When Hg8Cd2Se3S5Te2 (C2) is calculated with GGA-PBEsol, the E_mix (ref. CdHg4Se4Te and CdHg4S4Te, both I-4m2) is 9.526 meV per atom.